When ordered Sn₀.₅Ge₀.₂₅Si₀.₂₅ [#25] (under biaxial strain of +1.5% in the (001) plane) is calculated with WC, the DOS within ~0.2 eV of E_F is 0.078 states/eV per atom.
We ran r²SCAN+SOC on Ba₂Al₃Si [#187] and found that its DOS within ~0.2 eV of E_F is 0.591 states/eV per atom.
When SrCa3Li2 [P4mm] (on the lattice of SrCa3Zn2) is calculated with OFR2, the DOS within ~0.2 eV of E_F is 0.997 states/eV per atom.
When Ca2ZnNi2 [Immm] (-0.8% biaxial strain in the (100) plane) is calculated with OFR2, the DOS within ~0.2 eV of E_F is 0.512 states/eV per atom, the ΔE vs. the undeformed cell is 0.829 meV atom⁻¹ and the ⟨σ_∥⟩ (tension positive) is -0.781 GPa.
We ran DFT-LDA on CaRuPtSi₂ [#119] and found that its DOS within ~0.2 eV of E_F is 0.313 states/eV per atom.
When Nb₃CrMo₄ [#123] (in the Nb₃TiMo₄ lattice) is calculated with DFT (PBEsol), the DOS within ~0.2 eV of E_F is 0.583 states/eV per atom.
When Ba₂PdPtGe₆ [#38] is calculated with optB86b-vdW+U+SOC, the DOS within ~0.2 eV of E_F is 0.341 states/eV per atom.
When W₃NbC₂Si₂ [#156] is calculated with MS0, the DOS within ~0.2 eV of E_F is 0.471 states/eV per atom.